Simulation summary

Task: estimate the rev-vdW-DF2 result for Ru(C₂H₄)* on Ru(101̄5).
Answer: adsorbate net charge from Bader charge analysis -0.12 e, adsorption-induced work function shift Δφ for a surface area of 1.35 nm² per adsorbate -0.32 eV and highest adsorbate normal-mode frequency (harmonic approximation) 3082 1/cm